oxygen-vacancy–nitrogen complex near the interface of a-Al<sub>2</sub>O<sub>3</sub>-capped β-Ga<sub>2</sub>O<sub>3</sub>(-201), 1.1 angstroms inside the Al<sub>2</sub>O<sub>3</sub> (amorphous) from interface 1 | HSE (remark: one site in one model; a lower structure may be missing; not checked against measurements) | passivation reaction energy (negative if exothermic) exchanging atoms with N2 molecules (Fermi level at mid-gap of β-Ga2O3): 1.31 eV | passivation reaction energy (negative if exothermic) from NH3, releasing 3/2 H2 (Fermi level at mid-gap of β-Ga2O3): 2.43 eV
V_O–N complex near the interface of Al<sub>2</sub>O<sub>3</sub> with As-terminated GaAs(001), 1.8 Å from the upper As-terminated (001) face of GaAs, interface 1, into amorphous Al<sub>2</sub>O<sub>3</sub> | HISS (remark: one site in one model; not checked against measurements) | passivation reaction energy (negative if exothermic) exchanging atoms with N2 molecules (Fermi level at mid-gap of GaAs): -4.02 eV | passivation reaction energy (negative if exothermic) from NH3, releasing 3/2 H2 (Fermi level at mid-gap of GaAs): -2.79 eV